hexagonal Lu3ScB8 (P6/mmm, #191) was studied in DFT-PBEsol, where its density of states within about 0.4 eV of the Fermi energy equals 0.288 states/eV per atom. Within DFT-PBEsol, trigonal Nb6CN5 (P-31m, #162) is found to have a density of states within about 0.4 eV of the Fermi energy of 0.289 states/eV per atom, an arithmetic mean of the Voigt and Reuss shear moduli of 201.2 GPa, an E_Hill of 503.4 GPa, a single-crystal elastic constant C11 of 604.4 GPa, a single-crystal elastic constant C12 of 223.7 GPa and a single-crystal elastic constant C13 of 177.3 GPa. Within AM05, monoclinic Ga3NSbAs (Cc, #9) is found to have a density of states within about 0.4 eV of the Fermi energy of 0.094 states/eV per atom. Within DFT-r2SCAN, tetragonal Au4Sn (I-42m, #121) is found to have a density of states within about 0.4 eV of the Fermi energy of 0.248 states/eV per atom and a highest Γ-point phonon frequency of the simulation cell of 173.8 cm^-1.